{"compound": "non-crystalline SiO2 with 4.1 surface OH groups per square nanometer", "system": "MoO2Cl2 adsorbed on a full inhibitor layer of butanoic acid (bound by nPrCOOH + OH* → C4H7O2* + H2O; 3.4 per nm²), 1.45 nm² cell", "method": "rev-vdW-DF2//r2SCAN+rVV10", "remark": "not checked against measurements; one patch of a glass that a learned potential made; the slab has a lower form", "molecular adsorption energy (negative if bound) [eV]": -0.63}